| Compound | System | Method | Remark | Result |
|---|---|---|---|---|
| SiI₃N(CH₃)₂ on the Si/Ti-terminated (0001) surface of Ti₅Si₃ | - | r²SCAN+rVV10//rev-vdW-DF2 | the same calculation in rev-vdW-DF2 missed its lab check; run without spin, with rev-vdW-DF2's change with spin added; the program warned about an electronic state | ΔE_ads (negative for stable adsorption) -2.03 eV; ΔE_f (references: CH₄(g), NH₃(g), SiH₄(g), HI(g), H₂(g)) -2.56 eV |
| WCl₆ on clean monoclinic HfO₂(-111) | coverage 0.76 × 10¹⁴ cm⁻², molecular state | r²SCAN+rVV10 | not checked against measurements; at best metastable, as a reacted form is lower in r2SCAN+rVV10; a bond of the surface opens | binding energy to the surface (negative if bound) -1.71 eV |
| BH₃/Ru(10-15) with 1.8 acac nm⁻² preadsorbed | 1.69 nm² cell, acac: acetylacetonate | rev-vdW-DF2 | this method missed its lab check on clean surfaces | ΔE_ads (negative for stable adsorption) -2.94 eV |
| Co(CO)₄ adsorbed on a silicon-terminated CoSi₂(111) slab precovered with 8.1 chlorine atoms per nm² | supercell area of 1.12 nm² | r²SCAN+rVV10//rev-vdW-DF2 | the same calculation in rev-vdW-DF2 missed its lab check on clean surfaces; the surface itself rearranges | ΔE_ads (negative for stable adsorption) -0.40 eV |
| Cu(hfac)(cod) adsorbed on Al-terminated θ-CuAl2(001) precovered with 3.8 C2H5 per nm² | 1.83 nm² cell, cod: 1,5-cyclooctadiene, hfac: hexafluoroacetylacetonate | r²SCAN+rVV10//rev-vdW-DF2 | the same calculation in rev-vdW-DF2 missed its lab check on clean surfaces; the layer rearranges into a higher form than its reference, and a lower one may exist; an adsorbed state may be short-lived; it may split as it lands | ΔE_ads (negative for stable adsorption) -3.01 eV |
| atomic I adsorbed on Al-terminated Al3Ta(110) precovered with 9.3 C per nm² | 1.4 nm² cell | RPBE//rev-vdW-DF2 | the same calculation in rev-vdW-DF2 missed its lab check on clean surfaces; the surface itself rearranges; the layer has a lower arrangement that the search missed; the search may have missed a lower arrangement of the layer; may include a further rebuilding of the surface | ΔE_ads (negative for stable adsorption) -3.19 eV |
| Rh(C₂H₄)₂(acac) adsorbed on the (111) facet of rhodium precovered with 5.7 NH per square nanometre | 1.57 nm² cell, acac: acetylacetonate | r²SCAN+rVV10//rev-vdW-DF2 | the same calculation in rev-vdW-DF2 missed its lab check on clean surfaces; the slab's lower magnetic state isn't used | ΔE_ads (negative for stable adsorption) -1.39 eV |
| IrF6 adsorbed on Ir(111) precovered with 4.8 C2H5 per nm² | 1.03 nm² cell | rev-vdW-DF2 | this method missed its lab check on clean surfaces | ΔE_ads (negative for stable adsorption) -2.38 eV; adsorption energy relative to that on the clean surface (positive = destabilized) -0.04 eV |
| HCl adsorbed at 15.3 Si nm⁻² precoverage on the Ni-terminated δ-Ni₂Si(100) surface (axes b<a<c) | supercell area of 1.05 nm² | r²SCAN+rVV10//rev-vdW-DF2 | the same calculation in rev-vdW-DF2 missed its lab check on clean surfaces | ΔE_ads (negative for stable adsorption) -0.36 eV |
| MoOCl3 adsorbed on Mo(110) precovered with 10.7 CO per nm² | 1.12 nm² cell | optB88-vdW//rev-vdW-DF2 | the same calculation in rev-vdW-DF2 missed its lab check on clean surfaces; an adsorbed state may be short-lived; it may split as it lands | ΔE_ads (negative for stable adsorption) -0.65 eV; adsorption energy relative to that on the clean surface (positive = destabilized) 4.62 eV |
| N2H4 adsorbed on GaN(0001), with OH on three in four of the top Ga atoms and H2O on the rest | coverage 0.95 per nm², intact | r²SCAN+rVV10 | not checked against measurements; the slab has an unscreened polarization field; the surface is metastable, as it has a lower form; at best metastable, as a reacted form is lower in r2SCAN+rVV10 | binding energy to the surface (negative if bound) -0.85 eV |
| iPrOH adsorbed on bare rutile TiO2(110) | coverage 0.87 × 10¹⁴ cm⁻², molecular state | rev-vdW-DF2//r²SCAN+rVV10 | depends on the slab's thickness | binding energy to the surface (negative if bound) -1.31 eV |
| CH4 adsorbed on Si-terminated PtSi(011) (axes b < a < c) precovered with 3.8 CH3 per nm² | supercell area of 1.58 nm² | RPBE//rev-vdW-DF2 | the same calculation in rev-vdW-DF2 missed its lab check on clean surfaces | ΔE_ads (negative for stable adsorption) 0.09 eV; adsorption energy relative to that on the clean surface (positive = destabilized) 0.02 eV |
| otherwise bare GaP(110) slab with adsorbed InMe3 | coverage 0.80 × 10¹⁴ cm⁻², molecular state | r²SCAN+rVV10 | this method missed its lab check; partly dissociated, with a bond stretched by over 18%; at best metastable, as a reacted form is lower in r2SCAN+rVV10 | binding energy to the surface (negative if bound) -1.64 eV |
| SiMe3(NMe2) adsorbed on amorphous Ta2O5 with 4.7 OH per nm² | coverage 0.79 × 10¹⁴ cm⁻², molecular state | RPBE-D3//r²SCAN+rVV10 | not checked against measurements; one small patch, and a learned potential made the glass; the surface is metastable, as it has a lower form; at best metastable, as a reacted form is lower in r2SCAN+rVV10 | binding energy to the surface (negative if bound) -1.26 eV |
| hexafluoroacetylacetone (enol) adsorbed on β-Si3N4(0001) with 6.0 OH and 6.0 NH per nm² | coverage 0.67 × 10¹⁴ cm⁻², molecular state | rev-vdW-DF2//r²SCAN+rVV10 | not checked against measurements; the surface is metastable, as it has a lower form | binding energy to the surface (negative if bound) -0.58 eV |
| NiCp2 adsorbed on Ni/Si-terminated NiSi(111) precovered with 3.9 I per nm² | supercell area of 1.54 nm² | r²SCAN+rVV10//rev-vdW-DF2 | the same calculation in rev-vdW-DF2 missed its lab check on clean surfaces | ΔE_ads (negative for stable adsorption) -1.19 eV; adsorption energy relative to that on the clean surface (positive = destabilized) 0.57 eV |
| HCN on the Al-terminated (110) surface of D0₂₃ ZrAl₃ | - | r²SCAN+rVV10//rev-vdW-DF2 | the same calculation in rev-vdW-DF2 missed its lab check | ΔE_ads (negative for stable adsorption) -1.89 eV; formation energy relative to CH₄(g), NH₃(g) and H₂(g) 1.69 eV |
| SiH₂Cl₂ on Si-terminated tetragonal WSi₂(112) with 4.8 CH₃ nm⁻² preadsorbed | supercell area of 1.24 nm² | rev-vdW-DF2 | this method missed its lab check on clean surfaces | ΔE_ads (negative for stable adsorption) -0.26 eV; adsorption energy relative to that on the clean surface (positive = destabilized) 0.12 eV |
| clean In₀.₅Ga₀.₅As(110) with adsorbed H₂ | coverage 0.69 × 10¹⁴ cm⁻², molecular state | rev-vdW-DF2//r²SCAN+rVV10 | the same calculation in r2SCAN+rVV10 missed its lab check; the alloy is an ordered stand-in | binding energy to the surface (negative if bound) -0.06 eV |
| atomic I adsorbed on Ru/Si-terminated CsCl-type RuSi(110) precovered with 6.2 CO per nm² | 0.97 nm² cell | rev-vdW-DF2 | this method missed its lab check on clean surfaces | ΔE_ads (negative for stable adsorption) -2.61 eV; adsorption energy relative to that on the clean surface (positive = destabilized) 0.12 eV |
| adsorbed Al(CH₃)₃ on NiAl(110) (mixed Al/Ni termination, PF₃ precoverage 2.1 nm⁻²) | supercell area of 0.94 nm² | optB88-vdW//rev-vdW-DF2 | the same calculation in rev-vdW-DF2 missed its lab check on clean surfaces | ΔE_ads (negative for stable adsorption) -0.96 eV; adsorption energy relative to that on the clean surface (positive = destabilized) -0.03 eV |
| CH₄ adsorbate on hydroxylated α-phase Al₂O₃(0001) with surface densities of 5.1 nm⁻² terminal OH and 5.1 nm⁻² bridging OH | coverage 0.73 × 10¹⁴ cm⁻², molecular state | rev-vdW-DF2//r²SCAN+rVV10 | not checked against measurements | binding energy to the surface (negative if bound) -0.14 eV |
| Si₂H₆ adsorbed on Ge(100)-(2×1) with one OH and one H per dimer, all OH on the same side of the row | coverage 0.78 × 10¹⁴ cm⁻², molecular state | HSE06-D3//r²SCAN+rVV10 | not checked against measurements; at best metastable, as a reacted form is lower in r2SCAN+rVV10 | binding energy to the surface (negative if bound) -0.55 eV |